orthorhombic ZrSi2 (Cmcm), O interstitial defect (O_i), most stable site, O next to 1 Si and 1 Zr
functional: r2SCAN meta-GGA
remark: rough, from a coarse k-mesh
relaxation volume: 12.5 Å3

Zn2SiO4 glass, reaction Si-O + H2 → Si-H + H-O of one molecule with one Si-O bond, at one 1.62 Å bond picked for a low transition state, with the attacked Si bonded to 4 O, and the leaving O to 1 Si and 2 Zn at angles of 120° and 141° to the bond
functional: rev-vdW-DF2 on r2SCAN+rVV10 geometries
remark: barely checked against measurements; a learned potential made the glass; other bonds change too; probably about 0.2 eV too low, to judge by coupled cluster on molecules; the search is unsure in glasses with a metal; reducing the cations instead may be far more favourable; the attacked bond doesn't fully break
energy of the activated complex relative to the free gas and the bare glass: 1.42 eV
energy barrier relative to the most stable pre-reaction complex at the bond: 0.83 eV

gaseous In(iPr)2, name: diisopropylindium
functional: G0W0@ωB97X-D3(BJ)//ωB97X-D3(BJ)
remark: not checked against measurements
vertical ionization energy from occupied level 7 (counted from the HOMO, degenerate levels as one): 12.1 eV
vertical ionization energy from occupied level 8 (counted from the HOMO, degenerate levels as one): 13.5 eV
vertical ionization energy from occupied level 9 (counted from the HOMO, degenerate levels as one): 13.9 eV
vertical ionization energy from occupied level 10 (counted from the HOMO, degenerate levels as one): 14.6 eV
vertical ionization energy from occupied level 11 (counted from the HOMO, degenerate levels as one): 15.0 eV
vertical ionization energy from occupied level 12 (counted from the HOMO, degenerate levels as one): 15.5 eV

β-Si3N4(0001) with surface densities of 6.0 nm⁻² for NH2 and 6.0 nm⁻² for NH, band of the symmetric B-H stretch of BH2 bonded to B and N (2 modes per cell) at the reacting site after the step N-H* + B2H6 → N-B2H5* + H2, 1.5 nm² cell
functional: rev-vdW-DF2
remark: such values missed their lab check in r2SCAN+rVV10; the product may have lower forms
intensity-weighted harmonic frequency ΣI_iω_i/ΣI_i: 2458 cm⁻¹

amorphous Ga-Zn oxide (Ga:Zn = 5:1), O atom (bonded to 3 Ga; 2.67 Å from the defect) at an O vacancy holding one H (charge -1; as H on metal; the missing O was bonded to 2 Ga and 1 Zn; nearest metals Ga at 1.4 Å, Ga at 1.8 Å, Zn at 2.8 Å, Ga at 3.2 Å and Ga at 3.3 Å)
functional: r2SCAN meta-GGA
remark: such values missed their lab check; a learned potential made the glass; metals trap two of the electrons
¹⁷O quadrupolar coupling constant C_Q: 5.78 MHz
asymmetry parameter of the nuclear quadrupole interaction: 0.39

substitutional Mo at the Co site 3.8 Å below the Co/Si-terminated CoSi2(110) surface
functional: rev-vdW-DF2
remark: this method missed its lab check on pure metals; metastable, as the impurity lies lower away from the site
E_sub (Mo from Mo(s), Co to FM Co(s)): 2.21 eV

B diffusion along the Σ3 (110) twist grain boundary in bcc W
functional: DFT (PBEsol)
remark: the same calculation in r2SCAN missed its lab check
E(substitutional B) − E(most stable B state there): 1.36 eV
E(B_i) − E(most stable B state there): 0.00 eV

P substituted at the Zr position in non-crystalline Zr41Si11N48, mean over sites
functional: r2SCAN meta-GGA
remark: not checked against measurements; a learned potential made the glass; some hops differ from the host atom's; some hops don't start from their lowest state; sites were chosen for an easy hop of the host's atom
Eb(solute–V_Zr), neighbouring pair, positive for attraction: 0.10 eV
activation energy offset from zirconium self-diffusion by vacancy hopping (migration energy difference minus vacancy binding energy): -1.02 eV

indium gallium oxide (amorphous, 1 In per 2 Ga), O atom (bonded to 2 In and 1 Ga; to 3 In and 1 Ga without the defect; 3.73 Å from the defect) at interstitial H (charge -1; as a hydroxyl; nearest metals Ga at 2.3 Å, In at 2.5 Å, In at 2.5 Å, In at 2.8 Å and Ga at 3.1 Å)
functional: HSE06 on r2SCAN geometries
remark: such values missed their lab check; a learned potential made the glass; metals trap two of the electrons, and in HSE06 such forms are almost never as stable as charge +1; includes a lasting rearrangement of the glass
¹⁷O quadrupolar coupling constant C_Q: 4.54 MHz

clean (001) surface of silicon with 2×1 periodicity, reaction NH3(g) → NH2* + H* (dissociative adsorption) at neighbouring atoms of two dimers in one row (bare Si and bare Si), 2.36 nm² cell
functional: transition-state theory on rev-vdW-DF2//r2SCAN+rVV10
remark: r2SCAN+rVV10 missed its lab check on barriers; a state with two lone dangling bonds may have a lower, spin-polarized form
log10 of the reaction rate per free site in s⁻¹ from the gas at 1 Torr and 1000 °C: 4.7
log10 of the rate constant in s⁻¹ from the adsorbed state at 400 °C: 7.5
log10 of the rate constant in s⁻¹ from the adsorbed state at 600 °C: 8.7
log10 of the rate constant in s⁻¹ from the adsorbed state at 800 °C: 9.4
log10 of the rate constant in s⁻¹ from the adsorbed state at 1000 °C: 9.9

HfCl4 + CH3CH2OH → Hf(CH3CH2O)Cl3 + HCl (gas-phase protonolysis)
functional: transition-state theory with Eckart tunneling on PBE0-D3(BJ)//ωB97X-D3(BJ)
remark: the same calculation in ωB97M-V missed its lab check on rates
decadic logarithm of the reaction rate constant in cm³ per molecule per second at 100 °C in the high-pressure limit: -13.5
decadic logarithm of the reaction rate constant in cm³ per molecule per second at 200 °C in the high-pressure limit: -13.6
decadic logarithm of the reaction rate constant in cm³ per molecule per second at 300 °C in the high-pressure limit: -13.7
decadic logarithm of the reaction rate constant in cm³ per molecule per second at 400 °C in the high-pressure limit: -13.7

amorphous Ga-Zn oxide (Ga:Zn = 1:5), O atom (neighbours Ga at 1.80 Å (which has 3 O), Ga at 1.86 Å (4 O), Zn at 1.99 Å (4 O); 2.76 Å from the defect) at an O vacancy (charge +2; the missing O was bonded to 2 Ga and 1 Zn; nearest metals Ga at 2.1 Å, Zn at 2.6 Å, Zn at 3.0 Å, Ga at 3.3 Å and Zn at 3.4 Å), 1 eV broadening, energy scale calibrated to ZnO's measured peak
functional: LAK with a full core hole on r2SCAN geometries
remark: not checked against measurements; a learned potential made the glass
σ_peak (O K-edge absorption, 1st of 3 peaks): 0.65 Mb
X-ray absorption cross-section σ at the 2nd of 3 O K-edge peaks: 0.99 Mb
O K-edge NEXAFS cross section at the 3rd of 3 maxima: 0.43 Mb

gas-phase silyl group transfer between RuCl4 and SiHCl3 producing Ru(SiCl3)Cl3 and HCl
functional: transition-state theory with Eckart tunneling on ωB97M-V//ωB97X-D3(BJ)
remark: not checked against measurements; a ground state's spin is unsure
log10 of the reaction efficiency k/k_coll at 100 °C in the high-pressure limit: -20.3
log10 of the reaction efficiency k/k_coll at 200 °C in the high-pressure limit: -17.1
log10 of the reaction efficiency k/k_coll at 300 °C in the high-pressure limit: -14.9
log10 of the reaction efficiency k/k_coll at 400 °C in the high-pressure limit: -13.4

clean Si0.5Ge0.5(100)-p(2×2) with asymmetric dimers after uptake of 4.9 Cl/nm², reaction HCl(g) → Cl(surface) + 1/2 H2(g), 1.23 nm² cell
functional: rev-vdW-DF2//r2SCAN+rVV10
remark: r2SCAN+rVV10 missed its lab check on metals; one random arrangement of the alloy
mean reaction energy between zero coverage and this coverage: -1.42 eV

bare RuAl(110) surface, ordered monolayer of the sulfonic acid C18H38O3S (R-SO3H → RSO3* + ½ H2, R = octadecyl)
functional: BEEF-vdW on rev-vdW-DF2 geometries
remark: this kind of calculation missed its lab check; r2SCAN+rVV10's magnetism here may be an artefact
more stable of the coverages 3.19 and 3.99 by energy per molecule: 3.19 molecules/nm²

a-In–Ga–Zn–O with cation ratio In:Ga:Zn = 2:3:1, H that isn't a hydroxyl's at an O vacancy holding one H (charge 0; with one electron trapped on metals)
functional: r2SCAN meta-GGA
remark: not checked against measurements; a learned potential made the glass; such forms are almost never the stable ones; some sites may ionize in a larger cell; some sites aren't minima in HSE06; some sites have a separate and much higher structure than the next lower charge's
¹H isotropic hyperfine coupling a_iso averaged over 22 sites: 75 MHz
minimum isotropic ¹H hyperfine coupling constant over 22 sites: 5.0 MHz
maximum isotropic ¹H hyperfine coupling constant over 22 sites: 368 MHz
1σ(A_iso) for ¹H over 22 sites: 96 MHz
mean isotropic hyperfine coupling constant of ¹H over the 5 sites bonded to 1 Ga: 29 MHz
mean isotropic hyperfine coupling constant of ¹H over the 3 sites bonded to 2 In: 165 MHz